Calculated properties

Task: estimate the r2SCAN+rVV10 result for rock-salt MgSe (Fm-3m).
Answer: theoretical density 4.23 g cm⁻³, energy relative to the most stable decomposition products -720 meV atom⁻¹ and E_coh 3.73 eV per atom
Experiment gives MgSe (Fm-3m) a density of 4.21 g/cm³ (rock salt). Experiment gives MgSe (phase not stated) a cohesive energy of 662 kJ/mol (heats of formation).

Task: estimate the HSE06 result for monoclinic YTi7Si8O28 (C2).
Answer: theoretical density 3.70 g cm⁻³ and energy relative to the most stable decomposition products 22 meV atom⁻¹

Task: estimate the r2SCAN result for monoclinic GdICl2 (P2_1/m).
Answer: theoretical density 4.89 g cm⁻³, energy relative to the most stable decomposition products 14 meV atom⁻¹ and E_coh 4.23 eV per atom

Q: What does r2SCAN give for orthorhombic CuHg2BS4 (Pmn2_1)?
A: The theoretical density is 6.48 g cm⁻³, the energy relative to the most stable decomposition products is 49 meV atom⁻¹ and the E_coh is 3.15 eV per atom.

Q: What does r2SCAN+rVV10 give for monoclinic Ag16Hg7Sn8TaSe32 (Cm)?
A: The theoretical density is 6.40 g cm⁻³, the energy relative to the most stable decomposition products is 52 meV atom⁻¹, the E_coh is 3.05 eV per atom and the DOS at EF is 0.00 per eV per atom.

Q: What does HSE06+D3 give for tetragonal Cu2SBr (I-42d)?
A: The theoretical density is 5.06 g cm⁻³ and the energy relative to the most stable decomposition products is 91 meV atom⁻¹.

Task: estimate the r2SCAN+rVV10 result for tetragonal Sr2Ti2O5Cl2 (I4/mmm).
Answer: theoretical density 3.91 g cm⁻³, energy relative to the most stable decomposition products 83 meV atom⁻¹ and E_coh 6.01 eV per atom

Task: estimate the r2SCAN+rVV10 result for monoclinic CrTe5 (P2/m).
Answer: theoretical density 6.54 g cm⁻³, energy relative to the most stable decomposition products 50 meV atom⁻¹, E_coh 2.85 eV per atom and DOS at EF 0.22 per eV per atom

Q: What does r2SCAN+rVV10 give for orthorhombic ordered SnSe0.5S0.5 (Pmc2_1)?
A: The theoretical density is 5.57 g cm⁻³, the energy relative to the most stable decomposition products is 5 meV atom⁻¹ and the E_coh is 3.67 eV per atom.

Task: estimate the r2SCAN+rVV10 result for monoclinic TbNbO4 (P2/c).
Answer: theoretical density 7.16 g cm⁻³ and energy relative to the most stable decomposition products -119 meV atom⁻¹

Q: What does r2SCAN+rVV10 give for monoclinic K2Ag2SnSe4 (P2/c)?
A: The theoretical density is 4.89 g cm⁻³, the energy relative to the most stable decomposition products is -2 meV atom⁻¹ and the E_coh is 3.23 eV per atom.
As measured, K2Ag2SnSe4 (monoclinic) has a density of 4.845 g/cm³ (single crystal, from X-ray cell).

Q: What does r2SCAN give for tetragonal KY(SeO4)2 (I-4)?
A: The theoretical density is 4.44 g cm⁻³, the energy relative to the most stable decomposition products is 58 meV atom⁻¹ and the E_coh is 4.37 eV per atom.

Q: What does r2SCAN give for hexagonal ScRuP (P-62m)?
A: The theoretical density is 6.58 g cm⁻³, the energy relative to the most stable decomposition products is -163 meV atom⁻¹, the E_coh is 5.86 eV per atom and the DOS at EF is 0.30 per eV per atom.

Task: estimate the r2SCAN+rVV10 result for monoclinic BaPdAuBi2 (P2_1/m).
Answer: theoretical density 10.40 g cm⁻³, energy relative to the most stable decomposition products 39 meV atom⁻¹, E_coh 3.72 eV per atom and DOS at EF 0.41 per eV per atom

Task: estimate the r2SCAN result for beta-SrUO4.
Answer: theoretical density 7.22 g cm⁻³, energy relative to the most stable decomposition products 19 meV atom⁻¹ and E_coh 6.54 eV per atom

Task: estimate the r2SCAN+rVV10 result for cubic CaAl2O4 (Fd-3m).
Answer: theoretical density 3.51 g cm⁻³ and E_coh 6.24 eV per atom
In the lab, CaAl2O4 (P21/c) shows a density of 2945 kg/m³ (X-ray).